DFT results

A C atom occupying a N lattice site (C(N)) in GaAl2N3 [Cc] (site 4a at 0.37 0.41 0.12) was studied in r²SCAN with HSE06 band edges, where its transition level above valence band (0/-1) equals 1.76 eV and its transition level below conduction band (0/-1) equals 2.80 eV. Within PBE0, the As–vacancy complex (As(Si)–Va(O)) in alpha-quartz silicon(IV) oxide (remark: the host may rearrange around As_Si–v_O(+1)) is found to have a transition level above valence band (+1/0) of 5.36 eV. N on Te's site in BiSbTe3 [P2/m] (site 2n at 0.28 0.5 0.36) was studied in HSE06 hybrid DFT, where its transition level above valence band (0/-1) equals 0.00 eV and its transition level below conduction band (0/-1) equals 0.65 eV. Within r²SCAN with HSE06 band edges, a C atom occupying an O lattice site (C(O)) in β-monocalcium silicate [P-1] (site 2i at 0.27 0.32 0.28) is found to have a transition level above valence band (+1/0) of 2.75 eV, a transition level below conduction band (+1/0) of 3.92 eV, a transition level above valence band (0/-1) of 3.80 eV, a transition level below conduction band (0/-1) of 2.86 eV, a transition level above valence band (-1/-2) of 5.21 eV and a transition level below conduction band (-1/-2) of 1.46 eV. Ge vacancy in SrGeTeO6 [P312] was studied in r²SCAN with HSE06 band edges, where its transition level above valence band (-1/-2) equals 3.06 eV, its transition level below conduction band (-1/-2) equals 2.06 eV, its transition level above valence band (-3/-4) equals 4.54 eV and its transition level below conduction band (-3/-4) equals 0.59 eV. A vacant O site (Va(O)) in CaHAsO4·H2O [Pbcn] (site 8d at 0.11 0.01 0.66) was studied in r²SCAN+rVV10 with HSE06 band edges (remark: further charges may be stable), where its transition level above valence band (+2/0) equals 3.23 eV and its transition level below conduction band (+2/0) equals 3.04 eV. A S atom occupying a P lattice site (S(P)) in skutterudite iridium triphosphide was studied in r²SCAN with HSE06 band edges, where its transition level above valence band (0/-1) equals 0.20 eV and its transition level below conduction band (0/-1) equals 0.52 eV. Within PBE0, the C–F complex (C(O)–F(O)) in bixbyite indium sesquioxide [Ia-3] (remark: C_O–F_O(+7) may not be converged; the host may rearrange around C_O–F_O(+5); C_O–F_O(+5) may not be converged) is found to have a transition level above valence band (+7/+5) of 1.38 eV.